Computed values

Sr3SeO6 [R-3] by DFT (r2SCAN) → gap slope with pressure 76.8 meV/GPa, theoretical gap slope with log volume -8.89 eV, theoretical least direct gap slope with log volume -5.88 eV, hydrostatic bulk modulus 116 GPa
tetragonal MgGa2SiAs4 [I-42m] by DFT (r2SCAN) → gap slope with pressure 81.8 meV/GPa, theoretical gap slope with log volume -5.62 eV, theoretical least direct gap slope with log volume -5.62 eV, hydrostatic bulk modulus 68.7 GPa